With r²SCAN+rVV10, we obtain for polar orthorhombic (Pca21) ZrO2 with Y on 3.12% of the cation sites and H on 1.56% of the anion sites (stress-free, one quasi-random Zr31YO63H cell) an ECN(Y) of 6.9, a d_mean(Y), bond length of 2.253 angstrom, an ECN(Zr) of 6.7, a d_mean(Zr), bond length of 2.146 angstrom, an ECN(O) of 3.4 and a d_mean(O), bond length of 2.146 angstrom.